DFT results

PBE gives a sheet of AuBr (+2% biaxial strain in its plane) an ionization potential (IP) of 5.4 eV.

HSE06 predicts that a two-dimensional (2D) nanosheet of molybdenum ditelluride (under an in-plane biaxial strain of +0.5%) has an ionization potential (IP) of 5.2 eV.

r2SCAN predicts that a two-dimensional (2D) nanosheet of MoSeTe (remark: doubtful) has an ionization potential (IP) of 5.0 eV.

r2SCAN gives a two-dimensional (2D) nanosheet of Hf₂Ti₂S₄TeSe₃ (uniaxial strain εxx = -1.5%, x ∥ shortest lattice vector) (remark: doubtful) an ionization potential (IP) of 5.6 eV.

r2SCAN gives a two-dimensional (2D) nanosheet of WSSe (under an in-plane biaxial strain of -0.8%) (remark: doubtful) an ionization potential (IP) of 5.9 eV.

HSE06@PBE predicts that a sheet of Mo3SSe3Te2 (+0.5% biaxial strain in its plane) (remark: doubtful) has an ionization potential (IP) of 5.4 eV.

LDA predicts that a sheet of SnO has an ionization potential (IP) of 5.6 eV.

PBEsol gives a two-dimensional (2D) nanosheet of ordered InTe₀.₅Se₀.₅ (remark: doubtful) an ionization potential (IP) of 5.6 eV.

HSE06 predicts that a two-dimensional (2D) nanosheet of CrAlBr₆ has an ionization potential (IP) of 7.7 eV.

PBE0@PBE gives a two-dimensional (2D) nanosheet of GeSb₂SeTe₃ (uniaxial strain εxx = +2%, x ∥ shortest lattice vector) (remark: doubtful) an ionization potential (IP) of 6.4 eV.

PBEsol gives a sheet of ZnI2 an ionization potential (IP) of 6.0 eV.

PBE predicts that a two-dimensional (2D) nanosheet of ordered Sn₀.₅Ge₀.₅S (uniaxial strain of +1.5% in the sheet plane, transverse to the shortest primitive vector, no Poisson relaxation) has an ionization potential (IP) of 4.9 eV.

HSE06@PBE gives a two-dimensional (2D) nanosheet of gallium telluride (under an in-plane biaxial strain of +3%) an ionization potential (IP) of 5.5 eV.

PBE gives a two-dimensional (2D) nanosheet of ordered InSe₀.₇₅S₀.₂₅ (under an in-plane biaxial strain of +1%) (remark: doubtful) an ionization potential (IP) of 5.9 eV.

HSE06@PBE gives a two-dimensional (2D) nanosheet of SnSSe (uniaxially strained in-plane by -0.75%, normal to a shortest lattice vector) (remark: doubtful) an ionization potential (IP) of 6.8 eV.

HSE06@PBE predicts that a sheet of GeSb2S2Te2 (-1.6% biaxial strain in its plane) (remark: doubtful) has an ionization potential (IP) of 6.5 eV.